Computed values

| formula | symmetry | functional | G-modulus [GPa] | E-modulus [GPa] |
|---|---|---|---|---|
| orthorhombic MoO<sub>2</sub> | Pnma, No. 62 | r2SCAN meta-GGA | 126 | 316 |
| tetragonal SrAl<sub>2</sub>Te<sub>4</sub> | I422, No. 97 | r2SCAN+rVV10 | 18 | 45 |
| rhombohedral Dy<sub>2</sub>W<sub>3</sub>O<sub>12</sub> | R-3c, No. 167 | r2SCAN meta-GGA | 15 | 41 |
| monoclinic CdV<sub>2</sub>F<sub>12</sub> | P2<sub>1</sub>, No. 4 | r2SCAN+U+rVV10 | 10 | 27 |
| orthorhombic Ta<sub>2</sub>C | Cmce, No. 64 | r2SCAN meta-GGA | 116 | 304 |
| Ce3(PO4)4 | P1 | r2SCAN+U | 38 | 87 |
| triclinic TiV<sub>12</sub>N<sub>3</sub> | P-1, No. 2 | r2SCAN meta-GGA | 89 | 235 |
| cubic MgTi<sub>3</sub>N<sub>4</sub> | Pm-3m, No. 221 | r2SCAN meta-GGA | 207 | 495 |
| K2Ba4Ni5TeO18 | P-3m1 | r2SCAN+U | 23 | 63 |
| hexagonal CaAl<sub>2</sub>SiC<sub>3</sub> | P6<sub>3</sub>mc, No. 186 | r2SCAN meta-GGA | 128 | 300 |
| triclinic Mn<sub>40</sub>Fe<sub>15</sub>Be | P1, No. 1 | r2SCAN meta-GGA | 54 | 134 |
| monoclinic CaTbFeCoSi<sub>4</sub> | P2<sub>1</sub>/m, No. 11 | r2SCAN meta-GGA | 70 | 172 |
| monoclinic Ba<sub>8</sub>Cu<sub>4</sub>(AsO<sub>4</sub>)<sub>7</sub>(PO<sub>4</sub>) | Pm, No. 6 | r2SCAN+U | 22 | 60 |
| tetragonal MgSc<sub>4</sub>N<sub>4</sub> | I4/m, No. 87 | r2SCAN meta-GGA | 119 | 285 |
| tetragonal Cs<sub>2</sub>SrF<sub>4</sub> | I4/mmm, No. 139 | r2SCAN+rVV10 | 14 | 38 |
| trigonal Fe<sub>2</sub>Ge | P-3m1, No. 164 | r2SCAN meta-GGA | 51 | 135 |
| HfRu4Ge2 | P42/mnm | r2SCAN meta-GGA | 69.2 | 189 |
| triclinic Ni<sub>8</sub>OSe<sub>15</sub> | P1, No. 1 | r2SCAN meta-GGA | 40 | 101 |
| orthorhombic CsHf<sub>4</sub>Nb<sub>4</sub>Si<sub>8</sub>Sb<sub>4</sub>Te<sub>4</sub> | Cmmm, No. 65 | r2SCAN+rVV10 | 44 | 107 |
| rhombohedral Na<sub>3</sub>ScCl<sub>6</sub> | R-3, No. 148 | r2SCAN+rVV10 | 12 | 32 |
| pyrite-type PtP<sub>2</sub> | - | r2SCAN meta-GGA | 133 | 324 |
| tetragonal Zr<sub>3</sub>Pt<sub>2</sub>CuIn<sub>2</sub>Sb | I-4m2, No. 119 | r2SCAN meta-GGA | 65 | 166 |
| orthorhombic BaAcSiO<sub>3</sub>N | Pnma, No. 62 | r2SCAN meta-GGA | 43.2 | 114 |
| triclinic ScReRu<sub>2</sub>Si<sub>4</sub> | P-1, No. 2 | r2SCAN meta-GGA | 109 | 276 |
| tetragonal PrRuSi | P4/nmm, No. 129 | r2SCAN meta-GGA | 48 | 120 |
| rhombohedral PbGd<sub>4</sub>Se<sub>3</sub> | R-3m, No. 166 | r2SCAN+rVV10 | 32 | 83 |
| triclinic YSc<sub>8</sub>GaS<sub>10</sub> | P-1, No. 2 | r2SCAN meta-GGA | 53 | 128 |
| hexagonal ScZrFe<sub>3</sub>Al | P6<sub>3</sub>mc, No. 186 | r2SCAN meta-GGA | 77 | 189 |
| rhombohedral InSn<sub>4</sub>Te<sub>2</sub> | R-3m, No. 166 | r2SCAN meta-GGA | 17 | 42 |
| monoclinic La<sub>2</sub>RuVO<sub>6</sub> | P2<sub>1</sub>/c, No. 14 | r2SCAN meta-GGA | 62 | 168 |
| orthorhombic Pt<sub>5</sub>Au<sub>4</sub>B | Cmcm, No. 63 | r2SCAN meta-GGA | 27 | 78 |
| trigonal TlTiTe<sub>2</sub> | P-3m1, No. 164 | r2SCAN meta-GGA | 19 | 49 |